O_i at the CoSi2(111)/3C-SiC(111) CSL interface (both surfaces Si-terminated), area per solute 1.10 nm², supercell with 9:13 surface cells, rotation angle 13.9°, in-plane strains in SiC of 1.5% and 1.5%; DFT-r2SCAN (remark: not checked against measurements; an idealized interface, with no sites tried inside the SiC; includes a transfer of charge that parted faces wouldn't have); free-surface segregation energy from an interstitial site in bulk CoSi2 (negative if bound), solute on the SiC fracture surface: -2.78 eV
polar orthorhombic (Pca21) ZrO2 with La on 12.5% of the cation sites and compensating vacancies on 3.12% of the O sites, with the dopants filling adjacent cation planes in turn, normal to the polar phase's b axis, stress-free, Zr28La4O62 cell, uniform polarization reversal with oxygen crossing the cation planes, through Pbcm; HSE06 on r²SCAN+rVV10 geometries (remark: includes an atom's hop to another site); calculated electronic band gap (at the transition state): 4.76 eV
amorphous HfO2 surface bearing 6.7 OH groups per nm², reaction [C2H5O]* + Hf(OtBu)4 → OtBu* + [C2H5O]Hf(OtBu)3 (Hf(OtBu)4 = tetrakis(tert-butoxo)hafnium) at a full inhibitor layer of ethanol (bound by EtOH + OH* → C2H5O* + H2O; 5.9 per nm²), 10 Pa gas pressure, 1.19 nm² cell; transition-state theory on ωB97M-V//r²SCAN+rVV10 (remark: not checked against measurements; crowded by its periodic images; from a constrained structure, not a true saddle; one patch of a glass that a learned potential made; the constraint may raise the top; with estimated vibrations); Arrhenius activation energy at 250 °C, relative to the adsorbed state: 2.70 eV; log10 of the surface reaction rate constant relative to the adsorbed state, k in s⁻¹, T = 250 °C: -17.3
gaseous Zn4(dmae)4(Me)4 in the saturated vapor over solid Zn4(dmae)4(Me)4, molecular crystal, sp. gr. P42/n, Z(primitive) = 2; r²SCAN-D4//rev-vdW-DF2 (remark: the same calculation in rev-vdW-DF2 missed its lab check on differences between like compounds; melting and decomposition are ignored; this method overstates metal-organics' vapor pressures, on average over tenfold); vapor mole fraction yi at P_sat = 1 Torr: 0.94
SiH2Cl2 on unpassivated, bare Ta(110), coverage 0.81 per nm², reacted: split into SiH (on Ta), H (on Ta) and 2 × Cl (on Ta), 1 Si-H and 2 Si-Cl bonds opened; r²SCAN+rVV10; Ec^nl contribution to E_ads: -0.53 eV
corundum (Al2O3), As interstitial, +3 charge state, excluding phonon scattering by free carriers, isotropic average; HSE06 (partly with r²SCAN force constants) + T-matrix and Boltzmann transport (remark: the same calculation in r2SCAN missed its lab check on dopants that give free carriers; the defect's scattering is probably a little low); lattice contribution to the thermal conductivity at room temperature with 1 × 10¹⁷ defects per cm³: 37.3 W m-1 K-1; κph (T = 300 K, n_def = 1 × 10¹⁸ cm⁻³): 37.0 W m-1 K-1; phonon contribution to the thermal conductivity at room temperature with 1 × 10¹⁹ defects per cm³: 34.8 W m-1 K-1; lattice contribution to the thermal conductivity at room temperature with 1 × 10²⁰ defects per cm³: 24.6 W m-1 K-1; phonon thermal conductivity at room temperature and a defect density of 1 × 10²¹ cm⁻³: 11.8 W m-1 K-1
one silver adatom on unsupported graphene with a 555–777 reconstructed divacancy; r²SCAN+rVV10 (remark: this method missed its lab check); adsorption energy at the most stable site, relative to the isolated atom (positive = bound): 1.00 eV; saddle-point energy for passing through, measured from the free-atom limit: 4.89 eV; lowest-energy-site energy with respect to bulk silver: 2.17 eV; E_f of the penetration transition state (μ_Ag = bulk Ag): 8.06 eV; energy at the most stable site relative to an adatom on the pristine sheet: -0.72 eV; ΔETS for passing through the sheet (ref. adatom on pristine sheet): 5.17 eV
AlN(0001) with 3/4 ML NH2 and 1/4 ML NH3 on the top-layer Al atoms, trimethoxy(propyl)silane adsorbed, surface cell area 1.00 nm²; rev-vdW-DF2//r²SCAN+rVV10 (remark: not checked against measurements; the polar slab has an unscreened field); molecular adsorption energy (negative if bound): -0.72 eV
clean TiN(100), reaction hexyne → C6H10* (in which its C bonds to the surface's N; hexyne = 3-hexyne), 10 Pa gas pressure, 1.16 nm² cell; transition-state theory on r²SCAN+rVV10 (remark: this method missed its lab check on sticking probabilities; the product can fall back, so it assumes a further step that takes 1 s; with estimated vibrations); log10 of the site-normalized net reaction rate in s⁻¹ at 150 °C, with competing channels neglected: -2.6; log10 of the site-normalized net reaction rate in s⁻¹ at 250 °C, with competing channels neglected: -4.5; log10 of the site-normalized net reaction rate in s⁻¹ at 350 °C, with competing channels neglected: -5.9; log10 of the site-normalized net reaction rate in s⁻¹ at 450 °C, with competing channels neglected: -6.9
amorphous In2O3, O atom (bonded to 3 In; 2.22 Å from the defect) at interstitial H (charge +1; as a hydroxyl; nearest metals In at 2.6 Å, In at 2.8 Å, In at 2.9 Å, In at 3.2 Å and In at 3.3 Å); HSE06 on r²SCAN geometries (remark: such values missed their lab check; a learned potential made the glass); oxygen-17 quadrupolar coupling C_Q: 4.36 MHz
3R-like WSi2N4 homobilayer with the stacking sequence AbBcBbA BcCaCcB, stacking read from the bottom up, capitals denote anions, perpendicular displacement field D/ε0, positive from bottom to top, ions clamped; HSE06 on r²SCAN+rVV10 geometries (remark: not checked against measurements); frozen-ion polarizability normal to the layers per area divided by the vacuum permittivity ε_0 (slope of potential jump vs. field): 15.15 Å
reaction Ru(EtCp)(dmpd)* → Ru(CH3C(CH)CHC(CH2)CH3)(EtCp)* + H* on Ru(0001) precovered with 5.0 H per nm², 1.59 nm² cell, dmpd: 2,4-dimethylpentadienyl; harmonic transition-state theory on rev-vdW-DF2 (remark: this method missed its lab check on clean surfaces' barriers; the search may have missed a lower arrangement of the layer; may be too fast, as any rise to the separated fragments isn't counted); log10 of the forward rate coefficient in s⁻¹ at 200 °C: 10.4; log10 of the forward rate coefficient in s⁻¹ at 300 °C: 10.9; log10 of the forward rate coefficient in s⁻¹ at 400 °C: 11.2
Ni(cyclo[CCHCHCHCH])(CH2CHCH2) adsorbed on Al/Ni-terminated NiAl(110) precovered with 0.6 Ni(Cp) per nm², supercell area of 1.64 nm²; r²SCAN+rVV10//rev-vdW-DF2 (remark: the same calculation in rev-vdW-DF2 missed its lab check on clean surfaces); formation energy E_f with respect to solid nickel and gaseous CH4 and H2: 9.62 eV
initially bare Al(100), after adsorbing 9.4 H per nm², removal of one surface atom as AlH3(g), 1.27 nm² cell; r²SCAN+rVV10 (remark: not checked against measurements; an upper bound); minimum removal energy over the sites sampled, any ligands coming from the surface: 2.14 eV
gaseous Mg(OMe)2, name: dimethoxomagnesium; binary-encounter-Bethe (BEB) theory on Hartree-Fock orbitals with an ωB97M-V threshold (remark: not checked against measurements); total EI cross section (10 eV): 0.0995 Å²; total EI cross section (12 eV): 0.704 Å²; total EI cross section (15 eV): 1.81 Å²; total EI cross section (20 eV): 4.19 Å²; total EI cross section (30 eV): 7.80 Å²; total EI cross section (50 eV): 10.9 Å²
underdense amorphous InGaZnO4 of density 4.75 g/cm³, O atom (bonded to 2 In and 2 Zn; 3.17 Å from the defect) at an O vacancy (charge +2; the missing O was bonded to 2 In, 1 Ga and 1 Zn; nearest metals Ga at 2.1 Å, In at 2.2 Å, In at 2.7 Å, Zn at 2.9 Å and Ga at 3.1 Å); DFT-r2SCAN (remark: not checked against measurements; a learned potential made the glass; includes a lasting rearrangement of the glass; without the cell's charged background, about 0.2 eV higher per unit of positive charge; with the core hole its sign may differ); initial-state chemical shift of the O 1s binding energy from its mean in the defect-free film: 0.51 eV; O 1s binding energy shift without final-state effects, relative to the same atom in the absence of the defect: 0.37 eV
beta-Si3N4, substitutional P on the N site, at the N site with 3 Si neighbors (average distance 1.74 Å), spin moment 0 μB in the 0 charge state and 1 μB in the -1 charge state; DD-r²SCAN (remark: one charge is never the lowest (negative U)); (0/-) CTL above the VBM: 5.82 eV; (0/-) CTL below the CBM: 1.13 eV
the gas-phase dissociative electron attachment e⁻ + GaMe2(NEtMe) → GaMe2 + NEtMe⁻; ωB97M-V//ωB97X-D3(BJ) (remark: not checked against measurements); thermodynamic threshold (T = 0 K): 2.80 eV
HfZrO4 (space group P21), interstitial H, an ordered alloy; DD-RSH-CAM (remark: a lower state may be missing; the carriers may be the host's own; this method missed its lab check); (+/-) CTL above the VBM: 4.72 eV; (+/-) CTL below the CBM: 2.02 eV
otherwise H-covered Si(110), band of the Si-Cl stretch of Cl bonded to Si (mixed with the motion of the slab's own bonds; one mode per cell) at the reacting site before the step Cl* + H* → HCl(g) (at two bonded surface atoms (Si-Cl and Ge-H)), 1.3 nm² cell; DFT-PBEsol (remark: not checked against measurements; rough, from few k-points); IR band intensity per simulation cell (sum over both field directions parallel to the surface): 67 km/mol
zinc-blende GaAs (space group F-43m), I on As's site, charge +2, no free-carrier scattering, 1e20 defects/cm³; r²SCAN + T-matrix and Boltzmann transport (remark: this method missed its lab check on dopants that give free carriers; the defect's scattering is probably a little low); reduction in lattice thermal conductivity at room temperature: 45 %; thermal resistivity increment ΔW (300 K): 19 m K/kW
L21 ScCu2In; RPBE (remark: not checked against measurements); electron-phonon coupling parameter: 0.295; transport electron-phonon coupling constant λtr: 0.326; logarithmic mean phonon energy, ω_log: 12.5 meV
the aqueous cleavage of the Si-H bond of SiH(SiH3)2-H (a cluster model of silicon) by F⁻, 3 further explicit waters, etchant at 1 mol/L, associative path; ωB97M-V/SMD//B3LYP-D4 (remark: this method missed its lab check); gas-phase electronic term ΔE‡_gas of the Gibbs energy of activation at 25 °C: 5.8 kJ mol⁻¹; implicit solvation term in ΔG‡ (25 °C): 58.6 kJ mol⁻¹; ΔZPE term of the free-energy barrier ΔG‡ at 25 °C: 0.9 kJ mol⁻¹; thermal correction to ΔH‡ at 25 °C (ZPE not included): -1.3 kJ mol⁻¹; entropic barrier −TΔS‡ at 25 °C: 53.5 kJ mol⁻¹
oxidation of the SiGe model compound Si(GeH3)2(SiH3)–H at the Si–H bond with HO2⁻ in aqueous solution, extra explicit H2O: 3, etchant: 1 mol/L, reaction type: multistep oxidation; ωB97M-V/C-PCM//B3LYP-D4 (remark: this method missed its lab check; probably too high, as this functional overestimates saddles with a long O-O bond); Gibbs energy of activation at 25 °C taken as the largest increase from the reactants or any preceding minimum: 89.1 kJ mol⁻¹; base-10 logarithm of the per-bond Eyring rate in s⁻¹ at 25 °C and an etchant concentration of 1 mol L⁻¹: -2.8
a-MoO3 surface (4.1 OH nm⁻²) representing the native oxide of molybdenum, reaction O-H* + MoCl5 → O-MoCl4* + HCl at a full inhibitor layer of aniline (bound by aniline + OH* → C6H6N* + H2O; 2.7 per nm²), surface cell area 1.46 nm²; optB88-vdW//r²SCAN+rVV10 (remark: not checked against measurements; a structure isn't fully relaxed; one patch of a glass that a learned potential made); reaction energy to the adsorbed products, relative to the separated reactants: -1.20 eV
one Pd adatom on free-standing monolayer 1H-MoS2 with one Mo replaced by Nb, at its landing site; r²SCAN+rVV10; Bader charge on the Pd atom: 0.24 e; Hirshfeld atomic spin moment, Pd: 0.21 μB; spin moment of the whole cell (N↑ − N↓): 1 μB; shortest Pd–S interatomic distance: 2.35 Å; shortest Pd–Nb interatomic distance: 2.82 Å
single Ga interstitial in H-free a-SiOC containing 9% C, +1 charge state, Fermi level at the middle of the gap, averaged over supercells using the most stable site in each; DD-PBE0 on r²SCAN geometries (remark: not checked against measurements; the glass is a bond-switching model); solution energy relative to a free Ga atom: -1.95 eV
the aqueous cleavage of the Ge-N bond of Ge(OH)3-NH2 (a cluster model of the oxidised surface of a nitride of Ge) by water, 3 further explicit waters, in pure water, associative path; ωB97M-V/SMD//B3LYP-D4 (remark: this method missed its lab check); Gibbs energy of activation at 25 °C taken as the largest increase from the reactants or any preceding minimum: 44.8 kJ mol⁻¹; log10(k_Eyring/s⁻¹) per bond at 25 °C in pure water: 4.9
HfCp(NMe2)3 adsorbed on Si0.5Ge0.5(100)-(2×1), with one H on each dimer atom, associative (non-dissociative) adsorption at 0.82 nm⁻²; r²SCAN+rVV10 (remark: one random arrangement of the alloy); E_def,surf: 0.01 eV; adsorbate distortion energy: 0.04 eV; interaction energy between the deformed adsorbate and the deformed surface: -0.69 eV; Ec^nl contribution to E_ads: -0.54 eV
antipolar orthorhombic (Pbca) HfO2 with Sc on 12.5% of the cation sites and Nb on 12.5% of the cation sites, stress-free, one quasi-random Hf24Sc4Nb4O64 cell; DFT-r2SCAN (remark: not checked against measurements); ΔE vs. Pca2_1: -13.2 meV per formula unit
*Al(CH3CH(CH2)CH3)2I → *Al(CH3CH(CH2)CH3)I + *CH3CH(CH2)CH3 over γ-TiAl(110) (Al-terminated); r²SCAN+rVV10//rev-vdW-DF2 (remark: this method puts whole depositions too far uphill; the slab's lower magnetic state isn't used); reaction energy for separately adsorbed reactants and products: -0.10 eV
gallium zinc oxide (amorphous, 5 Ga per 1 Zn), O atom (bonded to 2 Ga; 2.78 Å from the defect) at an O vacancy holding two H (charge +2; as one H on metal and a hydroxyl; the missing O was bonded to 3 Ga; nearest metals Ga at 1.8 Å, Ga at 1.9 Å, Ga at 2.2 Å, Ga at 3.4 Å and Ga at 3.7 Å); LAK on r²SCAN geometries (remark: such values missed their lab check; a learned potential made the glass); oxygen-17 quadrupolar coupling C_Q: -5.08 MHz